With r2SCAN ΔSCF, we obtain for Rh on Ga's site in InGaZnO4 (P2/m) (Ga and Zn ordered in rows, charge +2, atom: Ga with 5 O at 1.86 to 2.42 Å, 3.2 Å from the defect) (remark: such values missed their lab check, which had only other elements) a ΔE_B(Ga 2p) relative to the perfect crystal of 0.87 eV, an initial-state Ga 2p binding-energy shift with respect to the pristine crystal of 0.95 eV and a core-hole screening component of the gallium 2p XPS chemical shift vs. the defect-free crystal of -0.08 eV. Calculations on the metal atom (of those within 4 Å) whose 1s level changes most at an O vacancy (charge +2) in amorphous In-Ga-Zn oxide (In:Ga:Zn = 2:1:1) with LAK ΔSCF on r2SCAN geometries (remark: not checked against measurements; a learned potential made the glass; without the cell's charged background, about 0.2 eV higher per unit of positive charge; some sites include a lasting rearrangement of the glass) yield a mean Ga 2p core-level binding-energy shift over 4 Ga sites (relative to the Ga mean in the defect-free film) of 0.42 eV, a min. ΔBE(Ga 2p) (4 Ga sites, vs. mean Ga BE of the defect-free film) of -0.16 eV, a Ga 2p chemical shift with respect to the average Ga 2p binding energy in the defect-free film, highest of 4 sites where that atom is gallium of 0.96 eV, a mean In 3d core-level binding-energy shift over 13 In sites (relative to the In mean in the defect-free film) of 0.43 eV, a min. ΔBE(In 3d) (13 In sites, vs. mean In BE of the defect-free film) of -0.81 eV and an In 3d chemical shift with respect to the average In 3d binding energy in the defect-free film, highest of 13 sites where that atom is indium of 0.81 eV. With r2SCAN ΔSCF, we obtain for a Ga atom (neighbours O at 1.83, 1.89, 1.94 and 2.31 Å; H at 1.61 Å; nearest metal Ga at 2.90 Å; 1.61 Å from the defect) at interstitial H (charge -1; as H on metal; nearest metals Ga at 1.6 Å, Zn at 1.7 Å, Ga at 2.5 Å, Ga at 3.0 Å and In at 3.0 Å) in amorphous In-Ga-Zn oxide (In:Ga:Zn = 2:3:1) (remark: not checked against measurements; a learned potential made the glass; usually not the lowest form at this charge; includes a lasting rearrangement of the glass; without the cell's charged background, about 0.2 eV higher per unit of positive charge) a Ga 2p BE shift vs. mean Ga BE of the defect-free film of -0.42 eV. With PBEsol ΔSCF on HSE06 geometries, we obtain for a Ga atom (bonded to 4 N at 1.94 to 1.96 Å; 6.3 Å into the GaN from the interface) in a stack of Si3N4/GaN(1-100) (remark: atoms' shifts narrowly missed their lab check; one small model of the interface) a Ga 2p BE shift (reference: mean peak position inside the GaN) of -0.01 eV, a Ga 2p XPS shift (initial-state part, referenced to the average peak position inside the GaN) of -0.01 eV and a final-state term of ΔE_B(Ga 2p) relative to the mean line in the GaN interior of 0.00 eV. Calculations on a Ga atom (neighbours O at 1.81, 1.85 and 1.86 Å; H at 1.64 Å; nearest metal In at 3.07 Å; 1.63 Å from the defect) at an O vacancy holding one H (charge -1; as H on metal; the missing O was bonded to 3 In and 1 Ga; nearest metals Ga at 1.6 Å, In at 2.3 Å, In at 2.6 Å, In at 3.0 Å and In at 3.6 Å) in a-In-Ga-O (cation ratio In:Ga = 3:1) with HSE06 ΔSCF on r2SCAN geometries (remark: not checked against measurements; a learned potential made the glass; it may ionize in a larger cell; metals trap two of the electrons, and in HSE06 such forms are almost never as stable as charge +1; without the cell's charged background, about 0.2 eV higher per unit of positive charge) yield a Ga 2p BE shift vs. mean Ga BE of the defect-free film of 0.05 eV. Calculations on a vacancy of As next to a vacancy of In in CuAu-I ordered InGaAs2 (P-4m2) (In and Ga in alternate (001) planes (the real alloy is mostly random), charge 0, atom: Ga with 3 As at 2.40 to 2.42 Å, 3.1 Å from the defect) with r2SCAN ΔSCF (remark: such values missed their lab check, which had only other elements; one k-point can split like atoms by about 0.3 eV) yield a ΔE_B(Ga 2p) relative to the perfect crystal of 0.45 eV, an initial-state Ga 2p binding-energy shift with respect to the pristine crystal of 0.56 eV and a core-hole screening component of the gallium 2p XPS chemical shift vs. the defect-free crystal of -0.11 eV. With HSE06 ΔSCF on r2SCAN geometries, we obtain for a Ga atom (neighbours O at 1.79, 1.84, 1.86 and 1.87 Å; nearest metal Ga at 2.90 Å) in amorphous In-Ga-Zn oxide (In:Ga:Zn = 1:3:2) (defect-free, quenched sample 2) (remark: not checked against measurements; a learned potential made the glass) a Ga 2p BE shift vs. mean Ga BE of the defect-free film of 0.34 eV. Calculations on a Ga atom (neighbours O at 1.82, 1.88 and 1.94 Å; H at 1.58 Å; nearest metal Zn at 2.88 Å; 1.58 Å from the defect) at interstitial H (charge -1; as H on metal; nearest metals Ga at 1.6 Å, Ga at 1.9 Å, Ga at 2.6 Å, Zn at 2.7 Å and Zn at 3.2 Å) in amorphous Ga-Zn oxide (Ga:Zn = 2:1) with r2SCAN ΔSCF (remark: not checked against measurements; a learned potential made the glass; usually not the lowest form at this charge; without the cell's charged background, about 0.2 eV higher per unit of positive charge) yield a Ga 2p BE shift vs. mean Ga BE of the defect-free film of 0.20 eV. Calculations on a Ga atom (neighbours O at 1.81, 1.85, 1.90 and 1.90 Å; nearest metal In at 2.95 Å; 3.76 Å from the defect) at an O vacancy (charge +2; the missing O was bonded to 2 In and 2 Ga; nearest metals In at 2.2 Å, Ga at 2.2 Å, Ga at 2.3 Å, In at 2.4 Å and In at 3.0 Å) in amorphous In-Ga-Zn oxide (In:Ga:Zn = 3:2:1) with HSE06 ΔSCF on r2SCAN geometries (remark: not checked against measurements; a learned potential made the glass; includes a lasting rearrangement of the glass; without the cell's charged background, about 0.2 eV higher per unit of positive charge) yield a Ga 2p BE shift vs. mean Ga BE of the defect-free film of 0.76 eV. With LAK ΔSCF on r2SCAN geometries, we obtain for a Ga atom (neighbours O at 1.80, 1.85, 1.85 and 1.93 Å; nearest metal In at 2.92 Å; 2.48 Å from the defect) at an O vacancy (charge +2; the missing O was bonded to 1 In and 2 Ga; nearest metals Ga at 2.1 Å, In at 2.4 Å, Ga at 2.5 Å, Ga at 3.2 Å and Ga at 3.4 Å) in amorphous In-Ga-Zn oxide (In:Ga:Zn = 1:2:1) (remark: not checked against measurements; a learned potential made the glass; without the cell's charged background, about 0.2 eV higher per unit of positive charge) a Ga 2p BE shift vs. mean Ga BE of the defect-free film of 0.46 eV. Calculations on a Ga atom (bonded to 3 N at 1.97 to 2.10 Å and 1 Ga at 2.67 Å; 1.8 Å from the defect's centre; 5.8 Å into the GaN from the interface at the Ga face (0001) of GaN) at an N vacancy (charge -1; 5.9 Å into the GaN from the interface at the N face (000-1) of GaN) in a stack of polar-oriented GaN with SiO2 overlayers with HSE06 ΔSCF (remark: atoms' shifts narrowly missed their lab check; one small model of the interface) yield a XPS binding-energy shift of Ga 2p from the same atom's defect-free value of -0.83 eV. With r2SCAN ΔSCF, we obtain for a Ga atom (neighbours O at 1.81, 1.85 and 1.91 Å; H at 1.60 Å; nearest metal Ga at 2.89 Å; 1.6 Å from the defect) at an O vacancy holding one H (charge +1; as H on metal; the missing O was bonded to 1 In and 2 Ga; nearest metals Ga at 1.8 Å, In at 2.0 Å, Ga at 2.7 Å, Ga at 3.0 Å and In at 3.2 Å) in a-In-Ga-O (cation ratio In:Ga = 1:1) (remark: not checked against measurements; a learned potential made the glass; without the cell's charged background, about 0.2 eV higher per unit of positive charge) a Ga 2p BE shift vs. mean Ga BE of the defect-free film of -0.26 eV. With r2SCAN ΔSCF on HSE06 geometries, we obtain for a Ga atom (bonded to 1 H at 1.83 Å and 4 N at 1.97 to 2.03 Å; bonded to the added H; 6.1 Å into the GaN from the interface at the Ga face (0001) of GaN) at interstitial H (charge -1; 5.5 Å into the GaN from the interface at the Ga face (0001) of GaN) in a stack of fully strained Al0.25Ga0.75N epilayer on GaN(0001) (remark: atoms' shifts narrowly missed their lab check; one small model of the interface; the alloy is an ordered stand-in) a Ga 2p XPS chemical shift relative to the average binding energy inside defect-free GaN of -0.69 eV. With r2SCAN ΔSCF, we obtain for a vacancy of O in beta-Ga2O3 (C2/m) (charge 0, on the O site with 3 Ga at 1.84 to 1.94 Å, atom: Ga with 5 O at 1.90 to 2.03 Å, 2.1 Å from the defect) (remark: such values missed their lab check, which had only other elements) a Ga 2p core-level shift relative to the same site in the perfect crystal of 0.29 eV, a Ga 2p binding energy minus its site-averaged value in the defect-free lattice of 0.25 eV, an initial-state contribution to the Ga 2p core-level shift relative to the same site in the perfect crystal of 0.53 eV and a final-state contribution to the Ga 2p core-level shift relative to the same site in the perfect crystal of -0.24 eV. With r2SCAN ΔSCF, we obtain for a Ga atom (neighbours O at 1.81, 1.87 and 1.89 Å; H at 1.53 Å; nearest metal Ga at 3.04 Å; 1.53 Å from the defect) at interstitial H (charge -1; as H on metal; nearest metals Ga at 1.5 Å, In at 2.3 Å, Zn at 2.5 Å, Zn at 2.5 Å and Zn at 3.1 Å) in a-InGaZnO (In:Ga:Zn = 1:1:4) (remark: not checked against measurements; a learned potential made the glass; usually not the lowest form at this charge; includes a lasting rearrangement of the glass; without the cell's charged background, about 0.2 eV higher per unit of positive charge) a Ga 2p BE shift vs. mean Ga BE of the defect-free film of -0.39 eV. Calculations on a Ga atom (bonded to 3 O at 1.83 to 1.92 Å and 1 N at 1.91 Å; bonded to the added N; 0.5 Å into the amorphous InGaZn4O7 from the interface) at an O vacancy with added NH (charge 0; 1.2 Å into the amorphous InGaZn4O7 from the interface) in a stack of amorphous HfO2 on an amorphous InGaZn4O7 substrate with HSE06 ΔSCF (remark: atoms' shifts narrowly missed their lab check; one small model of the interface) yield a Ga 2p binding energy shift relative to the average inside the defect-free amorphous InGaZn4O7 of -0.39 eV.